gaseous SiMe3(CF3), name: trimethyl(trifluoromethyl)silane by binary-encounter-Bethe (BEB) theory on Hartree-Fock orbitals with an ωB97M-V threshold (remark: not checked against measurements) → total electron ionization cross section at 100 eV 15.2 Å², total electron ionization cross section at 200 eV 12.7 Å², total electron ionization cross section at 500 eV 7.80 Å², total electron ionization cross section at 1000 eV 4.82 Å²
gaseous CHFCl2, name: dichlorofluoromethane by binary-encounter-Bethe (BEB) theory on Hartree-Fock orbitals with an ωB97M-V threshold (remark: not checked against measurements) → total electron ionization cross section at 100 eV 8.54 Å², total electron ionization cross section at 200 eV 6.99 Å², total electron ionization cross section at 500 eV 4.20 Å², total electron ionization cross section at 1000 eV 2.57 Å²
gaseous Sb(OH)3, name: trihydroxoantimony by binary-encounter-Bethe (BEB) theory on Hartree-Fock orbitals with an ωB97M-V threshold (remark: not checked against measurements) → total electron ionization cross section at 100 eV 8.68 Å², total electron ionization cross section at 200 eV 7.27 Å², total electron ionization cross section at 500 eV 4.45 Å², total electron ionization cross section at 1000 eV 2.74 Å²
gaseous MoH6, name: molybdenum hexahydride by binary-encounter-Bethe (BEB) theory on Hartree-Fock orbitals with an ωB97M-V threshold (remark: not checked against measurements; Hartree-Fock's electronic state may differ from DFT's) → total electron ionization cross section at 100 eV 7.89 Å², total electron ionization cross section at 200 eV 6.09 Å², total electron ionization cross section at 500 eV 3.51 Å², total electron ionization cross section at 1000 eV 2.11 Å²
gaseous AuCl(N2), name: chloro(dinitrogen)gold by binary-encounter-Bethe (BEB) theory on Hartree-Fock orbitals with an ωB97M-V threshold (remark: not checked against measurements; Hartree-Fock's electronic state may differ from DFT's) → total electron ionization cross section at 100 eV 11.3 Å², total electron ionization cross section at 200 eV 9.25 Å², total electron ionization cross section at 500 eV 5.60 Å², total electron ionization cross section at 1000 eV 3.44 Å²
gaseous LaCl3(OMe2), name: trichloro(dimethyl ether)lanthanum by binary-encounter-Bethe (BEB) theory on Hartree-Fock orbitals with an ωB97M-V threshold (remark: not checked against measurements; Hartree-Fock's electronic state may differ from DFT's) → total electron ionization cross section at 100 eV 20.5 Å², total electron ionization cross section at 200 eV 16.1 Å², total electron ionization cross section at 500 eV 9.36 Å², total electron ionization cross section at 1000 eV 5.65 Å²
gaseous W(iPr)F5, name: pentafluoro(isopropyl)tungsten by binary-encounter-Bethe (BEB) theory on Hartree-Fock orbitals with an ωB97M-V threshold (remark: not checked against measurements; Hartree-Fock's electronic state may differ from DFT's) → total electron ionization cross section at 100 eV 15.0 Å², total electron ionization cross section at 200 eV 13.3 Å², total electron ionization cross section at 500 eV 8.55 Å², total electron ionization cross section at 1000 eV 5.39 Å²
gaseous AsBr3, name: arsenic tribromide by binary-encounter-Bethe (BEB) theory on Hartree-Fock orbitals with an ωB97M-V threshold (remark: not checked against measurements) → total electron ionization cross section at 100 eV 14.0 Å², total electron ionization cross section at 200 eV 10.4 Å², total electron ionization cross section at 500 eV 5.79 Å², total electron ionization cross section at 1000 eV 3.43 Å²
gaseous GaF2(NH2), name: amidodifluorogallium by binary-encounter-Bethe (BEB) theory on Hartree-Fock orbitals with an ωB97M-V threshold (remark: not checked against measurements) → total electron ionization cross section at 100 eV 6.70 Å², total electron ionization cross section at 200 eV 6.10 Å², total electron ionization cross section at 500 eV 4.10 Å², total electron ionization cross section at 1000 eV 2.66 Å²
gaseous IrH2F2, name: difluorodihydridoiridium by binary-encounter-Bethe (BEB) theory on Hartree-Fock orbitals with an ωB97M-V threshold (remark: not checked against measurements; Hartree-Fock's electronic state may differ from DFT's) → total electron ionization cross section at 100 eV 7.52 Å², total electron ionization cross section at 200 eV 6.65 Å², total electron ionization cross section at 500 eV 4.28 Å², total electron ionization cross section at 1000 eV 2.69 Å²
gaseous BH2(NH2), name: aminoborane by binary-encounter-Bethe (BEB) theory on Hartree-Fock orbitals with an ωB97M-V threshold (remark: not checked against measurements) → total electron ionization cross section at 100 eV 4.93 Å², total electron ionization cross section at 200 eV 3.91 Å², total electron ionization cross section at 500 eV 2.29 Å², total electron ionization cross section at 1000 eV 1.39 Å²
gaseous Mg(OH)2, name: dihydroxomagnesium by binary-encounter-Bethe (BEB) theory on Hartree-Fock orbitals with an ωB97M-V threshold (remark: not checked against measurements) → total electron ionization cross section at 100 eV 6.37 Å², total electron ionization cross section at 200 eV 5.26 Å², total electron ionization cross section at 500 eV 3.19 Å², total electron ionization cross section at 1000 eV 1.96 Å²
gaseous BEtCl2, name: dichloro(ethyl)borane by binary-encounter-Bethe (BEB) theory on Hartree-Fock orbitals with an ωB97M-V threshold (remark: not checked against measurements) → total electron ionization cross section at 100 eV 12.8 Å², total electron ionization cross section at 200 eV 10.0 Å², total electron ionization cross section at 500 eV 5.79 Å², total electron ionization cross section at 1000 eV 3.49 Å²
gaseous SnF4(NMe3), name: tetrafluoro(trimethylamine)tin by binary-encounter-Bethe (BEB) theory on Hartree-Fock orbitals with an ωB97M-V threshold (remark: not checked against measurements) → total electron ionization cross section at 100 eV 15.4 Å², total electron ionization cross section at 200 eV 13.4 Å², total electron ionization cross section at 500 eV 8.47 Å², total electron ionization cross section at 1000 eV 5.30 Å²
gaseous MoO2Cl2(NHMe2), name: dichloro(dimethylamine)dioxomolybdenum by binary-encounter-Bethe (BEB) theory on Hartree-Fock orbitals with an ωB97M-V threshold (remark: not checked against measurements; Hartree-Fock's electronic state may differ from DFT's) → total electron ionization cross section at 100 eV 19.1 Å², total electron ionization cross section at 200 eV 15.6 Å², total electron ionization cross section at 500 eV 9.41 Å², total electron ionization cross section at 1000 eV 5.76 Å²
gaseous RuOF3, name: trifluorooxoruthenium by binary-encounter-Bethe (BEB) theory on Hartree-Fock orbitals with an ωB97M-V threshold (remark: not checked against measurements; Hartree-Fock's electronic state may differ from DFT's) → total electron ionization cross section at 100 eV 7.50 Å², total electron ionization cross section at 200 eV 7.06 Å², total electron ionization cross section at 500 eV 4.75 Å², total electron ionization cross section at 1000 eV 3.05 Å²